When H at an interstitial site adjacent to an Y atom occupying a Hf lattice site (Hᵢ–Y_Hf) in ferroelectric orthorhombic HfO₂ (charge -1, spin 1/2, about C1 symmetry, nucleus: O with 4 Hf at 2.10 to 2.27 Å and 1 H at 2.29 Å, 2.29 Å from the atom with the most spin) is calculated with HSE06 hybrid DFT (remark: this charge is never the stable one; the electron may be partly the host's own), the principal component of A(¹⁷O) with the smallest absolute value is -19.2 MHz, the intermediate-magnitude principal value of the ¹⁷O hyperfine tensor is -19.2 MHz, the ¹⁷O principal hyperfine coupling constant (largest in magnitude) is -37.2 MHz and the A_iso^core(¹⁷O) is 4.38 MHz.

We ran HSE06 hybrid DFT on a Ga atom occupying an Al lattice site adjacent to a C atom occupying an O lattice site (GaAl–CO) in alpha-Al₂O₃ (charge -1, spin 1/2, about C1 symmetry, nucleus: O with 4 Al at 1.86 to 1.96 Å, 2.7 Å from the atom with the most spin, mean of 2 alike) and found that its principal component of A(¹⁷O) with the smallest absolute value is -24.5 MHz, its intermediate-magnitude principal value of the ¹⁷O hyperfine tensor is -24.6 MHz, its ¹⁷O principal hyperfine coupling constant (largest in magnitude) is -42.5 MHz and its A_iso^core(¹⁷O) is 4.31 MHz.